a collision-limit estimate on PBE0-D3(BJ) run on the gas-phase reaction SnMe3(O2CH) → SnMe3 + O2CH (remark: not checked against measurements) finished: upper limit of log10 k∞ (k∞ in s⁻¹) at 200 °C = -24.2, upper limit of log10 k∞ (k∞ in s⁻¹) at 300 °C = -16.6, upper limit of log10 k∞ (k∞ in s⁻¹) at 400 °C = -11.3
r2SCAN+rVV10 run on RuCp2 adsorbed on a free monolayer of h-BN, associative (non-dissociative) adsorption at 0.74 nm⁻² finished: Bader charge on the adsorbate (net, positive for electron loss) = -0.01 e, ΔE_vac on adsorption = -0.04 eV
rev-vdW-DF2 run on CHCHCHCCCHO* on Ru(101̄1) finished: shortest C–Ru bond length between adsorbate and surface = 2.06 Å, shortest O–Ru bond length between adsorbate and surface = 2.07 Å, longest C–C bond in the adsorbed species = 1.46 Å, carbon–oxygen bond length in the adsorbate = 1.29 Å
RPBE-D3//r2SCAN+rVV10 run on adsorbed Si₂H₆ on hydroxylated bixbyite-type Y₂O₃(111), 3.1 bridging OH/nm², associative (non-dissociative) adsorption at 0.52 nm⁻² (remark: not checked against measurements) finished: electronic adsorption energy ΔE_ads, exothermic negative = -0.74 eV
r2SCAN meta-GGA run on O vacancy near the amorphous HfO₂/amorphous In₂O₃ interface, 6.5 Å into the amorphous In2O3 from interface 1, total charge +2, reaction: H in the O vacancy + H on a nearby anion → the vacancy + H2 (remark: one path at one site in one model; the reactants have a lower arrangement; not checked against measurements) finished: barrier for the forward reaction = 0.86 eV
ωB97M-V/SMD//B3LYP-D4 with no outer waters run on aqueous conversion of [Ru(C2H7NO)2(H2O)2]³⁺ (octahedral, doublet, ligand bound by 2 alcohol OH and 2 amine N, protonated at coordinated alcohol O ×2) to [Ru(C2H7NO)2(H2O)4]³⁺ (octahedral, doublet, ligand bound by 2 amine N, protonated at alcohol O ×2), balanced by liquid water; ligand, in any protonation state: ethanolamine (remark: not checked against measurements) finished: ΔG°(25 °C) = 42.7 kJ/mol
ωB97X-D3(BJ) run on MoCl₄···SiH₂ reactant complex on the gas-phase insertion pathway to Mo(SiH₂Cl)Cl₃, total spin 1 finished: S − S(separated reactants) at 298 K and 1 bar = -141.2 J/(mol K), r_Mo–H (extra reactant–reactant bond) = 1.92 Å, Mayer bond order of the extra molybdenum–hydrogen bond connecting the two reactant fragments = 0.35, Hirshfeld partial charge summed over the first reactant's atoms = 0.05 e, net spin population (α − β) on the first reactant moiety = 1.96
HSE06 hybrid DFT run on diamond cubic Si (Fd-3m), B on Si's site next to interstitial Mn, in its lowest form at each charge finished: trap level Et − Ev (+1/0) = 0.77 eV, pressure coefficient of the (+1/0) transition level relative to the valence band maximum = -23 meV/GPa, pressure coefficient of the (+1/0) transition level relative to the conduction band, as depth below the CBM = 5 meV/GPa
DFT (PBEsol) run on moly disilicide (MoSi₂), [11̄0] step on the (110) surface, C11b structure, unreconstructed, one layer high, from the vicinal (2 2 -1) surface with terraces 15.6 Å wide, second lowest-energy edge termination in PBEsol at midway chemical potentials, whose least coordinated atom is Si with 5 neighbours, stoichiometric, for the Mo atom with 7 neighbours within 3.13 Å finished: displacement u⊥ from the bulk lattice site (normal to the vicinal plane, positive outwards) = -0.10 Å, average relative bond-length change Δd/d_bulk = -2.4 %, centre of the occupied d band (εd − EF) = -2.31 eV
HSE06 on r2SCAN geometries run on β-phase Ga₂O₃ (C2/m) at a doping level of 3.2×10²¹ cm⁻³ (Br substituting for 5.56% of the O atoms), periodic array of neutral dopants, site beside 3 Ga (1 of them tetrahedral), at the undoped r2SCAN lattice, no spin-orbit coupling (remark: this method missed its lab check; forms that distort the whole host were lower) finished: calculated carrier-induced bandgap shift at matched electron density (undoped host, uniform neutralising background) = -0.297 eV, absorption-edge blueshift for the pristine host with as many added electrons and a uniform compensating background = 1.768 eV, electron effective mass from the plasma frequency (undoped host in jellium, same n) = 0.539 m_0, unscreened plasma frequency of the undoped host with the same number of electrons in a jellium background = 2.85 eV
DFT (PBEsol) run on Y-doped polar orthorhombic ZrO₂ (Pca2₁) with Y on 6.25% of cation sites and charge-compensating vacancies on 1.56% of O sites, (001) film, -3% biaxial strain, Zr₃₀Y₂O₆₃ SQS cell, homogeneous polarization switching via the tetragonal phase (remark: the same calculation in r2SCAN+rVV10 missed its lab check; real films switch at far lower fields) finished: intrinsic coercive field for forward switching, from the steepest slope of the energy path = 8.8 MV/cm, intrinsic switching field from the maximum slope of the energy path, backward = 7.6 MV/cm
r2SCAN-D4//ωB97X-D3(BJ) run on gas-phase dissociation NiCl2(cod) → NiCl(cod) + Cl, cod: 1,5-cyclooctadiene (remark: not checked against measurements; the double hybrid and the other functionals disagree) finished: bond dissociation energy at 0 K = 2.66 eV
optB88-vdW//rev-vdW-DF2 run on tantalum disilicide (TaSi₂) (No. 181), (101̄1) surface plane, outer planes as cut: Si/Si/Si/TaSi at depths of 0.0/0.1/0.7/1.2 Å (remark: not checked against measurements) finished: E_surf (at mid-range chemical potentials) = 1.99 J/m2
LAK on r2SCAN geometries run on amorphous phase of In-Ga-Zn-O with 4:2:3 cation stoichiometry, In atom (bonded to 6 O; 2.95 Å from the defect) at interstitial H (charge -1; as a hydroxyl; nearest metals Zn at 2.4 Å, In at 2.6 Å, In at 2.6 Å, In at 3.0 Å and In at 3.0 Å) (remark: such values missed their lab check, which had only other elements; a learned potential made the glass; it may ionize in a larger cell; metals trap two of the electrons, and in HSE06 such forms are almost never as stable as charge +1; includes a lasting rearrangement of the glass; the sign means little, as η is near 1) finished: quadrupole coupling constant C_Q of ¹¹⁵In = 64 MHz
harmonic transition-state theory on r2SCAN+rVV10//rev-vdW-DF2 run on SiH₄* + Cl* → SiH₃* + HCl* on Si-terminated Mo₃Si(110) (remark: the same calculation in rev-vdW-DF2 missed its lab check on barriers) finished: log10 of the forward rate constant in s⁻¹ at 200 °C, per site at unit coverages = -1.0, log10 of the forward rate constant in s⁻¹ at 300 °C, per site at unit coverages = 1.6, log10 of the forward rate constant in s⁻¹ at 400 °C, per site at unit coverages = 3.4, common logarithm of the rate constant of the back reaction in s⁻¹ per site, at 300 °C and unit coverages = 8.3
optB88-vdW//rev-vdW-DF2 run on bond-breaking step that turns adsorbed CH₃O into adsorbed CH₃ plus oxygen adatom on Ni/Si-terminated NiSi(111) (remark: not checked against measurements) finished: ΔE_rxn (species adsorbed separately) = -1.39 eV
LDA on r2SCAN+rVV10 geometries run on slab model of the orthorhombic Pca21 HfO₂ (001) surface (free-standing, 6 cation layers), polar c axis, 1×2 cell, 2 OH⁻ on the P+ face and 2 H⁺ on the P− face, 2 Lu_Hf + 1 V_O per 52 Å² cell, Lu in the outermost cation layer of the P− face (remark: not checked against measurements; sensitive to the arrangement of H) finished: vacuum-level step change ΔΔE_vac (doped minus undoped, positive minus negative side of the polarisation) = 0.14 eV
PBE0-D3(BJ)//ωB97X-D3(BJ) run on gas-phase dissociative ionization e⁻ + Sn(SiMe3)Cl3 → SnCl3 + SiMe3⁺ + 2 e⁻ (remark: not checked against measurements) finished: 0 K thermochemical limit for the reaction = 9.29 eV
DD-RSH-CAM run on wurtzite GaN (P63mc), interstitial Li finished: nearest-neighbour Li–N distance, charge state +1 = 1.94 Å
transition-state theory with Eckart tunneling on PBE0-D3(BJ)//ωB97X-D3(BJ) run on gas-phase reaction Si(CH3)3(N(CH3)2) + cyclo[NHSiH2NHSiH2] → Si(CH3)3(cyclo[NSiH2NHSiH2]) + HN(CH3)2, second reactant: a molecular model of a silazane ring of two Si; surface modeled: silicon nitride (remark: not checked against measurements; a structure keeps a stray imaginary mode) finished: base-10 logarithm of the limiting high-pressure rate constant k∞ in cm³ molecule⁻¹ s⁻¹ at 100 °C = -30.3, base-10 logarithm of the limiting high-pressure rate constant k∞ in cm³ molecule⁻¹ s⁻¹ at 200 °C = -27.3, base-10 logarithm of the limiting high-pressure rate constant k∞ in cm³ molecule⁻¹ s⁻¹ at 300 °C = -25.3, base-10 logarithm of the limiting high-pressure rate constant k∞ in cm³ molecule⁻¹ s⁻¹ at 400 °C = -23.9
RPBE//rev-vdW-DF2 run on adsorbed-state dissociation Al(CH₃CH(CH₂)CH₃)Cl₂* → AlCl₂* + CH₃CH(CH₂)CH₃* on IrAl(110) terminated by both Al and Ir (remark: this method puts whole depositions too far uphill) finished: ΔE_rxn (species adsorbed separately) = -0.31 eV
HSE06 hybrid DFT run on 4H-carborundum (No. 186), F–vacancy defect pair (F(C)–V(C)), 4H polytype, charge 0, spin 1/2, on the quasi-cubic site of C and the quasi-cubic site of C, about C1 symmetry, nucleus: Si with 4 C at 1.88 to 1.92 Å, 3.11 Å from the atom with the most spin (remark: the isotropic part lacks core polarization) finished: ²⁹Si isotropic hf coupling (Axx + Ayy + Azz)/3 = -59.3 MHz, axial component b of the ²⁹Si hyperfine tensor (A∥ = a + 2b) = -1.58 MHz
rev-vdW-DF2 run on C_O defect in a free-standing SnO monolayer (remark: not checked against measurements) finished: formation energy when neutral (from graphite and O2 gas) = 6.84 eV
ωB97X-D3(BJ) run on the gas-phase silylation InCl3 + Si2H6 → In(SiH3)Cl2 + SiH3Cl finished: length of the newly formed In–Si bond in the first product = 2.52 Å, Mayer bond index for the In-Si bond formed in the first product = 0.94, Hirshfeld charge of In in the first product = 0.52 e, r(Si–Cl) for the bond formed in the second product = 2.05 Å, Mayer bond order between the newly bonded Si and Cl atoms in the second product = 1.13, charge on the silicon centre in the second product by Hirshfeld partitioning = 0.34 e
HISS run on oxygen vacancy in amorphous indium–gallium–zinc oxide (In:Ga:Zn atomic ratio 3:2:1), averaged across sites (remark: a learned potential made the glass; not checked against measurements; some of its traps are shallow in r2SCAN, and may ionise in a larger cell) finished: trap depth Ec − Et (+2/0) = 0.03 eV, thermodynamic transition level ε(+2/0) measured downwards from the CBM, after any downhill hop in each charge state = -0.17 eV, +2/0 charge transition level below the conduction-band edge, without any site change between charge states = 0.19 eV
CCSD(T)//ωB97X-D3(BJ) run on gas-phase dissociative ionization e⁻ + i-C4H10 → tBu⁺ + H + 2 e⁻, parent molecule: isobutane finished: 0 K thermochemical limit for the reaction = 10.90 eV
r2SCAN+rVV10 run on Cu(100) with 8.9 F/nm² on the terrace, etch step *CuF + *F → CuF2(g) (the Cu is an adatom, and takes F from the terrace), surface area of 1.01 nm² per cell (remark: not checked against measurements) finished: ΔE_rxn (to adsorbed products) = -0.59 eV
RPBE run on H atom in an interstitial site at the Σ5 (310) symmetric tilt grain boundary with tilt axis [001] in L12 Al₃Sc, area per solute atom of 1.06 nm² (remark: not checked against measurements) finished: free-surface minus interface segregation energy per solute atom (Rice-Wang, negative = embrittling), with the solute at its as-cleaved surface site = -0.23 eV
LDA on r2SCAN+rVV10 geometries run on proton bonded to O at the 180° domain wall on (010) in polar orthorhombic (Pca2₁) HfO₂, DW type: locally Pbca with tetragonal pattern inverted and no polar-layer offset, charge: +1, defect position in nonpolar parent cell: (0.25, 0.75, 0.25), site: 3-fold O, DW area per defect: 53 Å², DW motion: O through the cation plane (remark: not checked against measurements) finished: pristine-wall migration barrier for the same area of wall = 0.840 eV
r2SCAN meta-GGA run on H_i defect in amorphous In-Ga-Zn oxide, cation ratio In:Ga:Zn = 3:1:2, q = +1, hydroxyl site: O coordinated by In (2.25 Å), In (2.27 Å), In (2.51 Å), next O 2.03 Å away from H (remark: a learned potential made the glass; this method's wavenumbers just missed their lab check) finished: harmonic O–H stretch wavenumber = 3492 cm^-1, O–H bond length = 0.979 Å, Bader charge of the hydrogen atom = 0.58 e
r2SCAN+rVV10 run on S on Hf's site in free-standing monolayer 1T-HfS2 (remark: not checked against measurements) finished: formation energy when neutral (from α-S and hcp Hf) = 7.08 eV, zero-charge formation energy in Hf-rich growth conditions = 9.69 eV, zero-charge formation energy in S-rich growth conditions = 1.87 eV
ωB97X-D3(BJ) run on gaseous MoOF4⁻, doublet, anion of: tetrafluorooxomolybdenum finished: internuclear separation R(Mo–O) = 1.657 Å, center-to-ligand Mo-F separation = 1.920 Å, smallest F–Mo–F valence angle = 84 deg, largest fluorine–molybdenum–fluorine bond angle = 144 deg, F-Mo-O bond angle = 108 deg